DFT results

crystal, symmetry, theory, result
Au2 C2 Ta2 W1, "R3m, rhombohedral", r²SCAN, ΔEf -0.32 eV atom⁻¹
Ba3 Cu2 F4 Se2 (105), "I4/mmm, tetragonal", r²SCAN, ionisation energy 2.95 eV